{"compound": "KF(100)/cubic ZrO2(111)", "method": "r²SCAN+rVV10", "interface separation energy [J/m^2]": 0.441, "minimum distance across the interface d_min [Å]": 2.09, "potential step due to the interface dipole [eV]": -1.51}
{"compound": "Ag(111)/NiSi3P4(102)", "method": "r²SCAN+rVV10", "remark": "this method failed a lab check: work of separation", "interface separation energy [J/m^2]": 1.50}
{"compound": "Fm-3m K2S(111) on I-42d ZnCN2(100)", "method": "r²SCAN+rVV10", "interface separation energy [J/m^2]": 0.993, "minimum distance across the interface d_min [Å]": 2.19, "potential step due to the interface dipole [eV]": -1.35}
{"compound": "In(110)/GaAs(110)", "method": "r²SCAN+rVV10", "remark": "this method failed a lab check: work of separation", "interface separation energy [J/m^2]": 0.911}